First-principles data

Q: What does RPA@r2SCAN give for Sc2CoRuC4 [#115]?
A: The mixing enthalpy with respect to P4/nmm ScRuC2 and P4/nmm ScCoC2 is -13.52 meV per atom.